Compound & Space group & System & Functional & ⁶⁹Ga quadrupole coupling constant [MHz] & net unpaired spin inside the atomic Voronoi polyhedron [electrons] \\
\hline
wurtzite gallium nitride & - & Mn-As pair (MnGa–AsN), charge 0, spin 2, about C3v symmetry, nucleus: Ga with 4 N at 1.94 to 2.01 Å, 4.55 Å from the atom with the most spin & r²SCAN on HSE06 geometries & 14.0 & 0.002 \\
beta-gallium oxide & #12 & Zn-C pair (ZnGa–CO), charge 0, spin 1/2, on the Ga site with 4 O at a mean 1.84 Å and the O site with 3 Ga at a mean 1.87 Å, about C1 symmetry, nucleus: Ga with 4 O at 1.81 to 2.00 Å, 2.85 Å from the atom with the most spin & r²SCAN on HSE06 geometries & 43.9 & 0.003 \\